Calculated properties

monoclinic La5Nb2O12 in #12 by MACE-MPA-0 (machine-learned potential) -> formation energy -3.41 eV per atom